First-principles data

additional O atom in a-Ta₂N, mean across supercells by r2SCAN (remark: not checked against measurements; the glass itself settled at a site, which makes this unsure; a most stable site has a host atom moved to another place, and a lower one may have been missed; a cell of the glass isn't fully settled; a learned potential made the glass) -> zero-point correction to the solution energy at the most stable site (from triplet O2 gas) 0.03 eV
additional N atom in a-W₃₆Si₁₄N₅₀, mean across supercells by r2SCAN (remark: not checked against measurements; the glass itself settled at a site, which makes this unsure; a learned potential made the glass) -> zero-point shift in the most-stable-site solution energy relative to N₂(g) 0.04 eV
additional O atom in a-Ti₃₅Si₂₂N₄₃, mean across supercells by r2SCAN (remark: not checked against measurements; a most stable site has a host atom moved to another place, and a lower one may have been missed; a site's energy may be too low, if the glass itself settled; a cell of the glass isn't fully settled; a learned potential made the glass) -> zero-point correction to the solution energy at the most stable site (from triplet O2 gas) 0.04 eV